Computed values

Cr2MoB12 (Immm) / DFT (PBE) (remark: doubtful: it includes the strain energy of another functional's geometry) / alloy formation enthalpy from the Immm parent compounds CrB4 and MoB4 18.82 meV per atom